Simulation summary

Task: estimate the MACE-MPA-0 (machine-learned potential) result for ordered Ge₀.₁₂₅Si₀.₈₇₅ (No. 215) (ε_[111] = -2%, uniaxial).
Answer: energy relative to the unstrained cell 4.125 meV/atom and uniaxial stress, positive in tension -3.166 GPa

Q: What does PET-OMat-S (machine-learned potential) give for ordered Sn₀.₃Si₀.₇ (No. 160) (ε_biax = -1.6% in the (0001) plane)?
A: The energy relative to the unstrained cell is 5.640 meV/atom and the mean in-plane stress, positive in tension is -2.353 GPa.

Q: What does r2SCAN give for Au₉InSn₂ (No. 3) (ε_biax = +1.2% in the (001) plane) (remark: doubtful)?
A: The energy relative to the unstrained cell is 1.876 meV/atom.

Q: What does MACE-MPA-0 (machine-learned potential) give for Tl₂SnCl₆ (thallium hexachlorostannate) (No. 225) ((001) biaxial strain, ε∥ = -3.6%, ε⊥ = 0)?
A: The energy relative to the unstrained cell is 8.131 meV/atom and the mean in-plane stress, positive in tension is -1.415 GPa.

Task: estimate the MACE-MPA-0 (machine-learned potential) result for WB₄ (tungsten tetraboride) (No. 71) (ε_biax = -1.5% in the (001) plane).
Answer: energy relative to the unstrained cell 4.860 meV/atom and mean in-plane stress, positive in tension -6.096 GPa

Task: estimate the MACE-MPA-0 (machine-learned potential) result for a free-standing 2D crystal of CoCl₂ (cobaltous chloride) (+2.4% in-plane biaxial strain).
Answer: energy relative to the unstrained cell 7.055 meV/atom and mean in-plane stress, positive in tension 1.269 N/m

Q: What does MACE-MPA-0 (machine-learned potential) give for Li4NbO4 (I4/m) (+0.5% uniaxial strain along [100])?
A: The energy relative to the unstrained cell is 0.059 meV/atom and the uniaxial stress, positive in tension is 0.347 GPa.

Task: estimate the PBEsol result for ordered Y₃Sc₀.₅Ga₀.₅N₄ (No. 10) ((001) biaxial strain, ε∥ = +2.4%, ε⊥ = 0).
Answer: energy relative to the unstrained cell 19.58 meV/atom and mean in-plane stress, positive in tension 9.395 GPa

Task: estimate the SevenNet-0 (machine-learned potential) result for Cu₂ZnSnO₄ (No. 164) ((0001) biaxial strain, ε∥ = +2.25%, ε⊥ = 0).
Answer: energy relative to the unstrained cell 8.162 meV/atom and mean in-plane stress, positive in tension 4.031 GPa

Q: What does PET-OMat-S (machine-learned potential) give for B20 manganese silicide (ε_biax = +3% in the (111) plane)?
A: The energy relative to the unstrained cell is 21.57 meV/atom and the mean in-plane stress, positive in tension is 9.239 GPa.

Q: What does SevenNet-0 (machine-learned potential) give for Hf₂Nb₂CrN₅ (No. 160) (ε_biax = -4.5% in the (0001) plane)?
A: The energy relative to the unstrained cell is 33.05 meV/atom and the mean in-plane stress, positive in tension is -10.74 GPa.

Task: estimate the PET-MAD-S 1.6 (machine-learned potential) result for Pt₅InP (No. 123) (ε_biax = +0.5% in the (110) plane).
Answer: energy relative to the unstrained cell 0.748 meV/atom and mean in-plane stress, positive in tension 1.592 GPa